DFT results

With MACE-MPA-0 (machine-learned potential), we obtain for Sc3AlO (space group Pmmm) an arithmetic mean of the Voigt and Reuss shear moduli of 45.27 GPa, an E_VRH of 115.9 GPa, a VRH Poisson's ratio of 0.281, a longitudinal sound velocity v_l (polycrystalline) of 6.581 km/s, a polycrystalline transverse sound velocity of 3.634 km/s and an elastic Debye temperature θ_D of 466.7 K.
Calculations on Ta2NbCo6Cu3 (space group Immm) with PET-OMat-S (machine-learned potential) yield an arithmetic mean of the Voigt and Reuss shear moduli of 56.38 GPa, an E_VRH of 155.1 GPa, an ω_max(Γ) of the simulation cell of 257.6 cm⁻¹, a mixing enthalpy with respect to Fm-3m NbCo2Cu and Fm-3m TaCo2Cu of -0.272 meV/atom, a VRH Poisson's ratio of 0.376 and a longitudinal sound velocity v_l (polycrystalline) of 5.061 km/s.
Calculations on Bi2Se3 (space group R-3c) with PBEsol yield an arithmetic mean of the Voigt and Reuss shear moduli of 9.48 GPa, an E_VRH of 26.70 GPa, an elastic modulus C11 of 60.75 GPa, an elastic modulus C12 of 45.53 GPa and an elastic modulus C13 of 42.58 GPa. In experiments on Bi2Se3 (R-3m), the Young's modulus is 58.6 GPa (film, polycrystalline, (00l)-textured, nanoindentation).
With MACE-MPA-0 (machine-learned potential), we obtain for Mg5Ni (space group P4/mmm) an arithmetic mean of the Voigt and Reuss shear moduli of 21.43 GPa, an E_VRH of 55.53 GPa, an elastic modulus C11 of 78.55 GPa, an elastic modulus C12 of 25.20 GPa, an elastic modulus C13 of 38.68 GPa and an elastic modulus C33 of 49.79 GPa.
Calculations on LiZrRhSn (space group F-43m) with LDA yield an arithmetic mean of the Voigt and Reuss shear moduli of 75.55 GPa, an E_VRH of 193.5 GPa, an elastic modulus C11 of 215.0 GPa, an elastic modulus C12 of 112.8 GPa and an elastic modulus C44 of 98.20 GPa.
With PET-OMat-S (machine-learned potential), we obtain for BaCo2Si2 (space group I4/mmm) an arithmetic mean of the Voigt and Reuss shear moduli of 48.79 GPa, an E_VRH of 120.3 GPa, an elastic modulus C11 of 154.1 GPa, an elastic modulus C12 of 50.69 GPa, an elastic modulus C13 of 45.08 GPa and an elastic modulus C33 of 100.3 GPa.
Calculations on CsKS (space group P4/nmm) with PET-OMAD-S (machine-learned potential) yield an arithmetic mean of the Voigt and Reuss shear moduli of 7.27 GPa, an E_VRH of 19.20 GPa, an elastic modulus C11 of 29.49 GPa, an elastic modulus C12 of 6.61 GPa, an elastic modulus C13 of 14.97 GPa and an elastic modulus C33 of 30.48 GPa.
With SevenNet-0 (machine-learned potential), we obtain for Ta2NbPt (space group Fm-3m) an arithmetic mean of the Voigt and Reuss shear moduli of 15.64 GPa, an E_VRH of 45.81 GPa, an elastic modulus C11 of 223.5 GPa, an elastic modulus C12 of 208.8 GPa, an elastic modulus C44 of 25.72 GPa and a VRH Poisson's ratio of 0.464.
With PBEsol, we obtain for Zr2N2S (space group P-3m1) an arithmetic mean of the Voigt and Reuss shear moduli of 84.12 GPa, an E_VRH of 216.6 GPa, an elastic modulus C11 of 287.7 GPa, an elastic modulus C12 of 147.1 GPa and an elastic modulus C13 of 102.2 GPa.
Calculations on VMo2W3 (space group P4/mmm) with MACE-MPA-0 (machine-learned potential) yield an arithmetic mean of the Voigt and Reuss shear moduli of 120.7 GPa, an E_VRH of 323.0 GPa, an elastic modulus C11 of 542.8 GPa, an elastic modulus C12 of 222.3 GPa, an elastic modulus C13 of 227.5 GPa and an elastic modulus C33 of 547.2 GPa.
Calculations on BaSr3Cu2O4Se2 (space group I4mm) with SevenNet-0 (machine-learned potential) yield an arithmetic mean of the Voigt and Reuss shear moduli of 29.66 GPa, an E_VRH of 77.38 GPa, an ω_max(Γ) of the simulation cell of 475.5 cm⁻¹, a mixing enthalpy with respect to P4/mmm Ba2CuO2Se and P4/mmm Sr2CuO2Se of 6.262 meV/atom, a VRH Poisson's ratio of 0.304 and a longitudinal sound velocity v_l (polycrystalline) of 4.393 km/s.
With PET-OMAD-S (machine-learned potential), we obtain for Hf3TaCN3 (space group Pm-3m) an arithmetic mean of the Voigt and Reuss shear moduli of 150.1 GPa, an E_VRH of 379.2 GPa, an elastic modulus C11 of 580.3 GPa, an elastic modulus C12 of 109.5 GPa, an elastic modulus C44 of 110.2 GPa and a VRH Poisson's ratio of 0.263.
Calculations on ScYN2 (space group P2/m) with PBEsol yield an arithmetic mean of the Voigt and Reuss shear moduli of 138.9 GPa, an E_VRH of 333.4 GPa, a VRH Poisson's ratio of 0.201, a longitudinal sound velocity v_l (polycrystalline) of 8.393 km/s, a polycrystalline transverse sound velocity of 5.137 km/s and an elastic Debye temperature θ_D of 722.4 K.
With SevenNet-l3i5 (machine-learned potential), we obtain for Ni2In (space group Fd-3m) an arithmetic mean of the Voigt and Reuss shear moduli of 32.36 GPa, an E_VRH of 90.15 GPa, an elastic modulus C11 of 171.9 GPa, an elastic modulus C12 of 124.9 GPa, an elastic modulus C44 of 40.08 GPa and a VRH Poisson's ratio of 0.393.
Calculations on InGa5Sb6 (space group R3) with PET-OMAD-S (machine-learned potential) yield an arithmetic mean of the Voigt and Reuss shear moduli of 24.51 GPa, an E_VRH of 62.66 GPa, an elastic modulus C11 of 82.01 GPa, an elastic modulus C12 of 34.69 GPa, an elastic modulus C13 of 23.63 GPa and an elastic modulus C33 of 95.68 GPa.
Calculations on SrMg2Y (space group Fm-3m) with PET-OMat-S (machine-learned potential) yield an arithmetic mean of the Voigt and Reuss shear moduli of 13.63 GPa, an E_VRH of 35.11 GPa, an elastic modulus C11 of 35.88 GPa, an elastic modulus C12 of 23.46 GPa, an elastic modulus C44 of 22.91 GPa and a VRH Poisson's ratio of 0.288.
Calculations on NaCuS (space group P-6m2) with SG4 yield an arithmetic mean of the Voigt and Reuss shear moduli of 26.16 GPa, an E_VRH of 67.23 GPa, an elastic modulus C11 of 149.0 GPa, an elastic modulus C12 of 72.40 GPa and an elastic modulus C13 of 14.20 GPa.
With PET-OMat-S (machine-learned potential), we obtain for LaRh2PtB (space group P4/mmm) an arithmetic mean of the Voigt and Reuss shear moduli of 51.80 GPa, an E_VRH of 140.7 GPa, an elastic modulus C11 of 247.3 GPa, an elastic modulus C12 of 133.5 GPa, an elastic modulus C13 of 110.9 GPa and an elastic modulus C33 of 284.1 GPa.
Calculations on Sc2AlN3 (space group Pmmm) with LDA yield an arithmetic mean of the Voigt and Reuss shear moduli of 179.0 GPa, an E_VRH of 429.1 GPa, a VRH Poisson's ratio of 0.199, a longitudinal sound velocity v_l (polycrystalline) of 10.42 km/s and a polycrystalline transverse sound velocity of 6.390 km/s.
With PET-OMAD-S (machine-learned potential), we obtain for TiIn3 (space group I4/mmm) an arithmetic mean of the Voigt and Reuss shear moduli of 43.99 GPa, an E_VRH of 112.0 GPa, an elastic modulus C11 of 133.4 GPa, an elastic modulus C12 of 80.53 GPa, an elastic modulus C13 of 41.69 GPa and an elastic modulus C33 of 147.0 GPa.
Calculations on HfPt2Cu (space group P4/mmm) with MACE-MPA-0 (machine-learned potential) yield an arithmetic mean of the Voigt and Reuss shear moduli of 79.95 GPa, an E_VRH of 212.6 GPa, an elastic modulus C11 of 289.5 GPa, an elastic modulus C12 of 160.2 GPa, an elastic modulus C13 of 166.3 GPa and an elastic modulus C33 of 309.7 GPa.
With PET-OMat-S (machine-learned potential), we obtain for Zr5In (space group Cmmm) an arithmetic mean of the Voigt and Reuss shear moduli of 27.83 GPa, an E_VRH of 75.27 GPa, a VRH Poisson's ratio of 0.352, a longitudinal sound velocity v_l (polycrystalline) of 4.202 km/s, a polycrystalline transverse sound velocity of 2.006 km/s and an elastic Debye temperature θ_D of 236.7 K.
Calculations on Rb2CaMgSb2 (space group P-4m2) with PBEsol yield an arithmetic mean of the Voigt and Reuss shear moduli of 11.97 GPa, an E_VRH of 30.20 GPa, an elastic modulus C11 of 43.85 GPa, an elastic modulus C12 of 9.26 GPa and an elastic modulus C13 of 13.15 GPa.
Calculations on La2NiCuGe2 (space group P-6m2) with PET-OMat-S (machine-learned potential) yield an arithmetic mean of the Voigt and Reuss shear moduli of 27.06 GPa, an E_VRH of 72.63 GPa, an elastic modulus C11 of 123.1 GPa, an elastic modulus C12 of 74.86 GPa, an elastic modulus C13 of 56.89 GPa and an elastic modulus C33 of 86.39 GPa.
With PET-OMat-S (machine-learned potential), we obtain for Ca3MoO6 (space group R-3) an arithmetic mean of the Voigt and Reuss shear moduli of 48.30 GPa, an E_VRH of 125.7 GPa, an elastic modulus C11 of 183.5 GPa, an elastic modulus C12 of 65.69 GPa, an elastic modulus C13 of 75.76 GPa and an elastic modulus C33 of 147.2 GPa.
With PET-OMat-S (machine-learned potential), we obtain for MnFe3Au2C2 (space group Pm) an arithmetic mean of the Voigt and Reuss shear moduli of 63.19 GPa, an E_VRH of 169.3 GPa, an ω_max(Γ) of the simulation cell of 697.9 cm⁻¹, a mixing enthalpy with respect to R-3m Mn2AuC and R-3m Fe2AuC of -2.543 meV/atom, a VRH Poisson's ratio of 0.340 and a longitudinal sound velocity v_l (polycrystalline) of 4.785 km/s.
Calculations on KRb3Mg4Bi4 (space group I4mm) with PBEsol0 yield an arithmetic mean of the Voigt and Reuss shear moduli of 13.53 GPa, an E_VRH of 33.55 GPa, an ω_max(Γ) of the simulation cell of 255.4 cm⁻¹, a mixing enthalpy with respect to P4/nmm RbMgBi and P4/nmm KMgBi of 1.231 meV/atom, a VRH Poisson's ratio of 0.240 and a longitudinal sound velocity v_l (polycrystalline) of 2.824 km/s.
With PBEsol, we obtain for Zr2ZnSi2 (space group C2/c) an arithmetic mean of the Voigt and Reuss shear moduli of 94.98 GPa, an E_VRH of 233.3 GPa, a VRH Poisson's ratio of 0.228, a longitudinal sound velocity v_l (polycrystalline) of 6.623 km/s, a polycrystalline transverse sound velocity of 3.931 km/s and an elastic Debye temperature θ_D of 509.8 K.
Calculations on Y3AsBi2 (space group P-3m1) with MACE-MPA-0 (machine-learned potential) yield an arithmetic mean of the Voigt and Reuss shear moduli of 33.27 GPa, an E_VRH of 83.70 GPa, an elastic modulus C11 of 95.25 GPa, an elastic modulus C12 of 30.98 GPa, an elastic modulus C13 of 43.36 GPa and an elastic modulus C33 of 93.71 GPa.
With PET-OMAD-S (machine-learned potential), we obtain for SrLaN4 (space group C2) an arithmetic mean of the Voigt and Reuss shear moduli of 26.68 GPa, an E_VRH of 71.92 GPa, a VRH Poisson's ratio of 0.348, a longitudinal sound velocity v_l (polycrystalline) of 4.667 km/s, a polycrystalline transverse sound velocity of 2.255 km/s and an elastic Debye temperature θ_D of 306.6 K.
Calculations on RbCsHg2As2 (space group P-3m1) with SevenNet-l3i5 (machine-learned potential) yield an arithmetic mean of the Voigt and Reuss shear moduli of 10.83 GPa, an E_VRH of 28.05 GPa, an elastic modulus C11 of 66.95 GPa, an elastic modulus C12 of 35.96 GPa, an elastic modulus C13 of 9.28 GPa and an elastic modulus C33 of 18.35 GPa.
Calculations on WRu3Cu2 (space group P4/mmm) with PET-OMAD-S (machine-learned potential) yield an arithmetic mean of the Voigt and Reuss shear moduli of 87.84 GPa, an E_VRH of 235.0 GPa, an elastic modulus C11 of 359.0 GPa, an elastic modulus C12 of 184.6 GPa, an elastic modulus C13 of 209.1 GPa and an elastic modulus C33 of 264.3 GPa.